Calculated properties

ZnAlPS in Pca2₁ / HSE06 / computed least direct gap 3.59 eV